Calculated properties

Task: estimate the PBEsol result for Ni3Hf3Ge2Si in P-62m, hexagonal (+3.6% biaxial strain in the (10-10) plane).
Answer: density of states within about 0.2 eV of the Fermi level 0.504 states/eV per atom, energy relative to the unstrained cell 29.27 meV/atom and mean in-plane stress, positive in tension 8.608 GPa

Task: estimate the PBEsol result for LaCO in C2/m, monoclinic.
Answer: lattice constant a 7.013 Å, lattice constant b 3.966 Å, lattice constant c 7.262 Å, density 5.516 g/cm³, mean distance to the nearest neighbour 2.008 Å and β of the conventional cell 95.61 °